Calculated properties

Within r2SCAN+rVV10, neutral antisite aluminum on the arsenic sublattice (site 2 of 4) in Al7P3As4 [R3m] (56-site supercell, all Δμ = 0 relative to the elemental phases) (remark: doubtful: it includes the strain energy of another functional's geometry) is found to have an E_f of 3.88 eV.

Within vdW-DF2, W14TiHf [Cmmm] is found to have a mean density of states in a window of roughly ±0.4 eV centred on EF of 0.476 states/eV per atom.

Within BEEF-vdW, the NbVO4(010) surface [Cmm2] (10.0 Å thick film) is found to have a calculated VBM–CBM gap of 0.00 eV.

Within HSE06, a neutral Ca-on-Rh antisite (site 4 of 4) in Ca3Rh8In [Cm] (36-atom cell) is found to have a mean density of states in a window of roughly ±0.4 eV centred on EF of 0.584 states/eV per atom.

Within rVV10, the (110) surface of Au8Sb [I4/mmm] (12.6 Å film) is found to have a mean density of states in a window of roughly ±0.2 eV centred on EF of 0.399 states/eV per atom.

The (100) surface of Ruddlesden-Popper Sr2TiO4 [I4/mmm] (7.7 Å film) was studied in HISS, where its EA equals 0.98 eV.

Within MACE-MPA-0 (machine-learned potential), a neutral Ca vacancy in CaAlB3O7 [Cmme] (48-atom cell, from the pure elements) is found to have an E_f of 9.05 eV.

ZnGe2O5 [C2/c] was studied in r²SCAN, where its average volume per atom equals 11.3 A^3/atom.

the GeTe2(110) surface [I-42d] (10.3 Å thick film) was studied in HSE06, where its EA equals 4.60 eV.

Within GGA-PBEsol, the BiAs3Se6(010) surface [P21/m] (5.7 Å thick film) is found to have a surface energy σ of 0.40 J/m².

the CaBe2Ge2-type Ni2CeAs2(100) surface (6.3 Å thick film) was studied in HSE06, where its mean density of states in a window of roughly ±0.2 eV centred on EF equals 0.526 states/eV per atom.

the Al4CoIr2(0001) surface [R-3m] (19.9 Å thick film) was studied in r2SCAN+rVV10, where its calculated VBM–CBM gap equals 0.00 eV.

Within HSE06, the BeP2(001) surface [P21/c] (6.9 Å thick film) is found to have a surface energy σ of 1.13 J/m².

Within r2SCAN+SOC, Nb3Ti3GeSi2 [P-62m] (remark: doubtful: it includes the strain energy of another functional's geometry) is found to have a ΔEf of -0.68 eV/atom.

Mercury at the indium position in InIrZrMg [F-43m] (site fraction 1/8) was studied in HSE06 (remark: doubtful: the k-mesh, or the interpolation on it, may be too coarse), where its calculated maximum bandgap in the neighbourhood of the Fermi energy equals 0.974 eV.

Within GGA-PBEsol, Pt4CaP2 [P42/mnm] is found to have a mean density of states in a window of roughly ±0.4 eV centred on EF of 0.451 states/eV per atom.